[PET-OMAD-S (machine-learned potential)] trigonal CdZn3S2Se2 in P3m1: second-order elastic constant C44 = 21.09 GPa, polycrystalline Poisson's ratio ν (Hill average) = 0.327, v_L (polycrystal) = 4.428 km s⁻¹, isotropic aggregate V_S = 2.245 km s⁻¹, elastic-constant Debye temperature T_D = 266.8 K
[DFT-r2SCAN] Ta3Co2Rh3 in Cmmm: average distance d_avg from Co to the 12 nearest atoms = 2.736 Å
[GW (G0W0@r2SCAN)] tetragonal Mg5SSe4 in I4/mmm, -1.5% equibiaxial strain in (001): computed band gap E_g = 3.3 eV
[DFT (LDA)] hexagonal CaCdAsH in P63mc (remark: doubtful): ε_∞ (isotropic average) = 9.834, directionally averaged long-wavelength refractive index = 3.136